With transition-state theory with Eckart tunneling on PBE0-D3(BJ)//ωB97X-D3(BJ), we obtain for the gas-phase protolysis AlF3 + HI → AlF2I + HF (remark: the same calculation in ωB97M-V missed its lab check on rates; overstated, as the saddle lies below the reactants) a log10 of the rate constant in cm³ molecule⁻¹ s⁻¹ (100 °C, high-pressure limit) of -12.8, a log10 of the rate constant in cm³ molecule⁻¹ s⁻¹ (200 °C, high-pressure limit) of -12.0, a log10 of the rate constant in cm³ molecule⁻¹ s⁻¹ (300 °C, high-pressure limit) of -11.6 and a log10 of the rate constant in cm³ molecule⁻¹ s⁻¹ (400 °C, high-pressure limit) of -11.5.

With transition-state theory with Eckart tunneling on ωB97M-V//ωB97X-D3(BJ), we obtain for the vapor-phase conversion of WCl5 and Zn(C2H5)2 into W(C2H5)Cl4 and Zn(C2H5)Cl by exchange of ligands (remark: not checked against measurements; overstated, as the saddle lies below the reactants; strong spin-orbit coupling is left out) a log10 of the rate constant in cm³ molecule⁻¹ s⁻¹ (100 °C, high-pressure limit) of -13.1, a log10 of the rate constant in cm³ molecule⁻¹ s⁻¹ (200 °C, high-pressure limit) of -13.7, a log10 of the rate constant in cm³ molecule⁻¹ s⁻¹ (300 °C, high-pressure limit) of -14.0 and a log10 of the rate constant in cm³ molecule⁻¹ s⁻¹ (400 °C, high-pressure limit) of -14.3.

Calculations on the gas-phase ligand exchange ScCp3 + Al(CH3)3 → Sc(CH3)Cp2 + Al(CH3)2Cp with transition-state theory with Eckart tunneling on r2SCAN-D4//ωB97X-D3(BJ) (remark: not checked against measurements; overstated, as the saddle lies below the reactants) yield a log10 of the rate constant in cm³ molecule⁻¹ s⁻¹ (100 °C, high-pressure limit) of -15.0, a log10 of the rate constant in cm³ molecule⁻¹ s⁻¹ (200 °C, high-pressure limit) of -14.8, a log10 of the rate constant in cm³ molecule⁻¹ s⁻¹ (300 °C, high-pressure limit) of -14.7 and a log10 of the rate constant in cm³ molecule⁻¹ s⁻¹ (400 °C, high-pressure limit) of -14.7.

With transition-state theory with Eckart tunneling on PBE0-D3(BJ)//ωB97X-D3(BJ), we obtain for the homogeneous gas-phase protolytic reaction between In(CH3)3 and CH3OH producing In(CH3O)(CH3)2 and CH4 (remark: the same calculation in ωB97M-V missed its lab check on rates) a log10 of the rate constant in cm³ molecule⁻¹ s⁻¹ (100 °C, high-pressure limit) of -18.1, a log10 of the rate constant in cm³ molecule⁻¹ s⁻¹ (200 °C, high-pressure limit) of -17.4, a log10 of the rate constant in cm³ molecule⁻¹ s⁻¹ (300 °C, high-pressure limit) of -16.9 and a log10 of the rate constant in cm³ molecule⁻¹ s⁻¹ (400 °C, high-pressure limit) of -16.4.

Calculations on the gas-phase protolysis Ru(CH3)Cp(CO)2 + CH3OH → Ru(CH3O)Cp(CO)2 + CH4 with transition-state theory with Eckart tunneling on ωB97M-V//ωB97X-D3(BJ) (remark: this method missed its lab check on rates) yield a log10 of the rate constant in cm³ molecule⁻¹ s⁻¹ (100 °C, high-pressure limit) of -43.6, a log10 of the rate constant in cm³ molecule⁻¹ s⁻¹ (200 °C, high-pressure limit) of -37.5, a log10 of the rate constant in cm³ molecule⁻¹ s⁻¹ (300 °C, high-pressure limit) of -33.4 and a log10 of the rate constant in cm³ molecule⁻¹ s⁻¹ (400 °C, high-pressure limit) of -30.5.

With transition-state theory with Eckart tunneling on PBE0-D3(BJ)//ωB97X-D3(BJ), we obtain for the gas-phase formation of Mo(SiH3)F5 and SiH3F from MoF6 and Si2H6 by silylation (remark: not checked against measurements) a log10 of the rate constant in cm³ molecule⁻¹ s⁻¹ (100 °C, high-pressure limit) of -37.5, a log10 of the rate constant in cm³ molecule⁻¹ s⁻¹ (200 °C, high-pressure limit) of -32.7, a log10 of the rate constant in cm³ molecule⁻¹ s⁻¹ (300 °C, high-pressure limit) of -29.4 and a log10 of the rate constant in cm³ molecule⁻¹ s⁻¹ (400 °C, high-pressure limit) of -27.2.

Calculations on the vapor-phase conversion of MoF5 and BH3 into MoHF4 and BH2F by exchange of ligands with transition-state theory with Eckart tunneling on ωB97M-V//ωB97X-D3(BJ) (remark: not checked against measurements; in ωB97M-V at 300 °C it's limited by collisions, so only an upper bound; overstated, as the saddle lies below the reactants) yield a log10 of the rate constant in cm³ molecule⁻¹ s⁻¹ (100 °C, high-pressure limit) of -9.2, a log10 of the rate constant in cm³ molecule⁻¹ s⁻¹ (200 °C, high-pressure limit) of -9.2, a log10 of the rate constant in cm³ molecule⁻¹ s⁻¹ (300 °C, high-pressure limit) of -9.1 and a log10 of the rate constant in cm³ molecule⁻¹ s⁻¹ (400 °C, high-pressure limit) of -9.1.

With transition-state theory with Eckart tunneling on ωB97M-V//ωB97X-D3(BJ), we obtain for the gas-phase abstraction pathway from AlH(CH3)2 + Cl to AlH(CH2)(CH3) + HCl (remark: in ωB97M-V at 300 °C it's limited by collisions, so only an upper bound; overstated, as the saddle lies below the reactants; the pair may be trapped as a complex) a log10 of the rate constant in cm³ molecule⁻¹ s⁻¹ (100 °C, high-pressure limit) of -9.3, a log10 of the rate constant in cm³ molecule⁻¹ s⁻¹ (200 °C, high-pressure limit) of -9.3, a log10 of the rate constant in cm³ molecule⁻¹ s⁻¹ (300 °C, high-pressure limit) of -9.3 and a log10 of the rate constant in cm³ molecule⁻¹ s⁻¹ (400 °C, high-pressure limit) of -9.4.

Calculations on the gas-phase addition Nb((CH3)3CN)(N(CH3)2)3 + H2 → NbH((CH3)3CNH)(N(CH3)2)3 with transition-state theory with Eckart tunneling on PBE0-D3(BJ)//ωB97X-D3(BJ) (remark: not checked against measurements; may be far slower at low pressure) yield a log10 of the rate constant in cm³ molecule⁻¹ s⁻¹ (100 °C, high-pressure limit) of -27.8, a log10 of the rate constant in cm³ molecule⁻¹ s⁻¹ (200 °C, high-pressure limit) of -24.5, a log10 of the rate constant in cm³ molecule⁻¹ s⁻¹ (300 °C, high-pressure limit) of -22.3 and a log10 of the rate constant in cm³ molecule⁻¹ s⁻¹ (400 °C, high-pressure limit) of -20.8.

Calculations on IrH(CO)3 + HCl → IrH2Cl(CO)3 (gas phase, oxidative addition) with transition-state theory with Eckart tunneling on PBE0-D3(BJ)//ωB97X-D3(BJ) (remark: the same calculation in ωB97M-V missed its lab check on rates; may be far slower at low pressure) yield a log10 of the rate constant in cm³ molecule⁻¹ s⁻¹ (100 °C, high-pressure limit) of -17.9, a log10 of the rate constant in cm³ molecule⁻¹ s⁻¹ (200 °C, high-pressure limit) of -16.9, a log10 of the rate constant in cm³ molecule⁻¹ s⁻¹ (300 °C, high-pressure limit) of -16.3 and a log10 of the rate constant in cm³ molecule⁻¹ s⁻¹ (400 °C, high-pressure limit) of -15.8.

With transition-state theory with Eckart tunneling on ωB97M-V//ωB97X-D3(BJ), we obtain for the gas-phase formation of W(SiHCl2)F5 and HF from WF6 and SiH2Cl2 by silylation (remark: not checked against measurements) a log10 of the rate constant in cm³ molecule⁻¹ s⁻¹ (100 °C, high-pressure limit) of -44.0, a log10 of the rate constant in cm³ molecule⁻¹ s⁻¹ (200 °C, high-pressure limit) of -37.8, a log10 of the rate constant in cm³ molecule⁻¹ s⁻¹ (300 °C, high-pressure limit) of -33.6 and a log10 of the rate constant in cm³ molecule⁻¹ s⁻¹ (400 °C, high-pressure limit) of -30.7.

Calculations on the gas-phase silylation Ni(CH2CHCH2)Cp + SiH4 → Ni(CH2CHCH2)(SiH3) + CpH with transition-state theory with Eckart tunneling on ωB97M-V//ωB97X-D3(BJ) (remark: not checked against measurements; part of the path wasn't followed, so the barrier may be higher) yield a log10 of the rate constant in cm³ molecule⁻¹ s⁻¹ (100 °C, high-pressure limit) of -30.6, a log10 of the rate constant in cm³ molecule⁻¹ s⁻¹ (200 °C, high-pressure limit) of -26.9, a log10 of the rate constant in cm³ molecule⁻¹ s⁻¹ (300 °C, high-pressure limit) of -24.4 and a log10 of the rate constant in cm³ molecule⁻¹ s⁻¹ (400 °C, high-pressure limit) of -22.7.

With transition-state theory with Eckart tunneling on CCSD(T)//ωB97X-D3(BJ), we obtain for the gas-phase protolysis SnCl4 + N2H4 → Sn(NH2NH)Cl3 + HCl (remark: the same calculation in ωB97M-V missed its lab check on rates; its basis overbinds saddles with such heavy atoms, so the barrier is probably too low) a log10 of the rate constant in cm³ molecule⁻¹ s⁻¹ (100 °C, high-pressure limit) of -21.5, a log10 of the rate constant in cm³ molecule⁻¹ s⁻¹ (200 °C, high-pressure limit) of -19.8, a log10 of the rate constant in cm³ molecule⁻¹ s⁻¹ (300 °C, high-pressure limit) of -18.7 and a log10 of the rate constant in cm³ molecule⁻¹ s⁻¹ (400 °C, high-pressure limit) of -18.0.

With transition-state theory with Eckart tunneling on ωB97M-V//ωB97X-D3(BJ), we obtain for the gas-phase reaction HfCp2Cl2 + HOSiH2OSiH2OH → Hf(OSiH2OSiH2OH)Cp2Cl + HCl (path: proton relay through the neighboring OH; second reactant: a molecular model of a pair of neighbouring silanols; surface modeled: silica) (remark: not checked against measurements; the direct proton transfer may be lower) a log10 of the rate constant in cm³ molecule⁻¹ s⁻¹ (100 °C, high-pressure limit) of -19.6, a log10 of the rate constant in cm³ molecule⁻¹ s⁻¹ (200 °C, high-pressure limit) of -19.2, a log10 of the rate constant in cm³ molecule⁻¹ s⁻¹ (300 °C, high-pressure limit) of -18.9 and a log10 of the rate constant in cm³ molecule⁻¹ s⁻¹ (400 °C, high-pressure limit) of -18.7.

With transition-state theory with Eckart tunneling on r2SCAN-D4//ωB97X-D3(BJ), we obtain for the gas-phase oxidative addition IrCp(CO) + CH3OH → IrH(CH3O)Cp(CO) (remark: the same calculation in ωB97M-V missed its lab check on rates; needs a change of spin, so may be far slower; overstated, as the saddle lies below the reactants; may be far slower at low pressure; a path in another spin may be far faster; strong spin-orbit coupling is left out) a log10 of the rate constant in cm³ molecule⁻¹ s⁻¹ (100 °C, singlet path, high-pressure limit) of -9.5, a log10 of the rate constant in cm³ molecule⁻¹ s⁻¹ (200 °C, singlet path, high-pressure limit) of -10.1, a log10 of the rate constant in cm³ molecule⁻¹ s⁻¹ (300 °C, singlet path, high-pressure limit) of -10.9 and a log10 of the rate constant in cm³ molecule⁻¹ s⁻¹ (400 °C, singlet path, high-pressure limit) of -11.5.

Calculations on the vapor-phase conversion of Rh(CH2CHCH2)(CO)2 and SiH2Cl2 into RhCl(CO)2 and SiH2ClCH2CHCH2 by exchange of ligands with transition-state theory with Eckart tunneling on PBE0-D3(BJ)//ωB97X-D3(BJ) (remark: not checked against measurements) yield a log10 of the rate constant in cm³ molecule⁻¹ s⁻¹ (100 °C, high-pressure limit) of -28.4, a log10 of the rate constant in cm³ molecule⁻¹ s⁻¹ (200 °C, high-pressure limit) of -25.7, a log10 of the rate constant in cm³ molecule⁻¹ s⁻¹ (300 °C, high-pressure limit) of -23.9 and a log10 of the rate constant in cm³ molecule⁻¹ s⁻¹ (400 °C, high-pressure limit) of -22.7.

With transition-state theory with Eckart tunneling on PBE0-D3(BJ)//ωB97X-D3(BJ), we obtain for the gas-phase reaction MoOCl4 + SiF(OSiH3)3 → Mo(OSi(OSiH3)3)Cl4F (second reactant: a molecular model of a fluoride; surface modeled: silica) (remark: not checked against measurements) a log10 of the rate constant in cm³ molecule⁻¹ s⁻¹ (100 °C, high-pressure limit) of -33.9, a log10 of the rate constant in cm³ molecule⁻¹ s⁻¹ (200 °C, high-pressure limit) of -30.3, a log10 of the rate constant in cm³ molecule⁻¹ s⁻¹ (300 °C, high-pressure limit) of -27.8 and a log10 of the rate constant in cm³ molecule⁻¹ s⁻¹ (400 °C, high-pressure limit) of -26.1.

With transition-state theory with Eckart tunneling on ωB97M-V//ωB97X-D3(BJ), we obtain for the gas-phase addition VOCl3 + H2O → V(OH)2Cl3 (remark: not checked against measurements; may be far slower at low pressure) a log10 of the rate constant in cm³ molecule⁻¹ s⁻¹ (100 °C, high-pressure limit) of -33.2, a log10 of the rate constant in cm³ molecule⁻¹ s⁻¹ (200 °C, high-pressure limit) of -29.2, a log10 of the rate constant in cm³ molecule⁻¹ s⁻¹ (300 °C, high-pressure limit) of -26.4 and a log10 of the rate constant in cm³ molecule⁻¹ s⁻¹ (400 °C, high-pressure limit) of -24.5.

Calculations on the gas-phase reaction Al(CH3)3 + Si(OH)(CH3)(OSiH3)2 → Al(OSi(CH3)(OSiH3)2)(CH3)2 + CH4 (second reactant: a molecular model of a silanol beside a methyl; surface modeled: a low-k organosilicate) with transition-state theory with Eckart tunneling on r2SCAN-D4//ωB97X-D3(BJ) (remark: not checked against measurements; overstated, as the saddle lies below the reactants) yield a log10 of the rate constant in cm³ molecule⁻¹ s⁻¹ (100 °C, high-pressure limit) of -10.6, a log10 of the rate constant in cm³ molecule⁻¹ s⁻¹ (200 °C, high-pressure limit) of -11.8, a log10 of the rate constant in cm³ molecule⁻¹ s⁻¹ (300 °C, high-pressure limit) of -12.6 and a log10 of the rate constant in cm³ molecule⁻¹ s⁻¹ (400 °C, high-pressure limit) of -13.0.

Calculations on MoI4 + SiH4 → MoH(SiH3)I4 (gas phase, oxidative addition) with transition-state theory with Eckart tunneling on PBE0-D3(BJ)//ωB97X-D3(BJ) (remark: the same calculation in ωB97M-V missed its lab check on rates; part of the path wasn't followed, so the barrier may be higher; needs a change of spin, so may be far slower; may be far slower at low pressure; a path in another spin may be far faster) yield a log10 of the rate constant in cm³ molecule⁻¹ s⁻¹ (100 °C, singlet path, high-pressure limit) of -33.5, a log10 of the rate constant in cm³ molecule⁻¹ s⁻¹ (200 °C, singlet path, high-pressure limit) of -29.2, a log10 of the rate constant in cm³ molecule⁻¹ s⁻¹ (300 °C, singlet path, high-pressure limit) of -26.3 and a log10 of the rate constant in cm³ molecule⁻¹ s⁻¹ (400 °C, singlet path, high-pressure limit) of -24.2.

Calculations on the gas-phase reaction Al(CH3CH(CH3)O)(CH3)2 + SiH(NH2)3 → AlH(CH3)2 + Si(NH2)3(OCH(CH3)2) (second reactant: a molecular model of a hydride on nitride; surface modeled: silicon nitride) with transition-state theory with Eckart tunneling on r2SCAN-D4//ωB97X-D3(BJ) (remark: not checked against measurements; overstated, as the saddle lies below the reactants) yield a log10 of the rate constant in cm³ molecule⁻¹ s⁻¹ (100 °C, high-pressure limit) of -15.9, a log10 of the rate constant in cm³ molecule⁻¹ s⁻¹ (200 °C, high-pressure limit) of -16.1, a log10 of the rate constant in cm³ molecule⁻¹ s⁻¹ (300 °C, high-pressure limit) of -16.3 and a log10 of the rate constant in cm³ molecule⁻¹ s⁻¹ (400 °C, high-pressure limit) of -16.3.